r²SCAN ΔSCF gives amorphous In-Ga-Zn oxide (In:Ga:Zn = 2:2:1) (defect-free, quenched sample 7) (remark: such values missed their lab check; a learned potential made the glass) a change in the mean binding-energy difference O 1s less In 3d (relative to crystalline In2O3) of 0.05 eV, a change in the mean binding-energy difference O 1s less Ga 2p (relative to crystalline β-Ga2O3) of -0.33 eV and a change in the mean binding-energy difference O 1s less Zn 2p (relative to crystalline ZnO) of -0.30 eV.

HSE06 ΔSCF on r²SCAN geometries predicts that a-InZnO (In:Zn = 1:2) (quenched structure 1, no defects) (remark: such values missed their lab check; a learned potential made the glass) has a change in the mean binding-energy difference O 1s less In 3d (relative to crystalline In2O3) of -0.11 eV and a change in the mean binding-energy difference O 1s less Zn 2p (relative to crystalline ZnO) of -0.60 eV.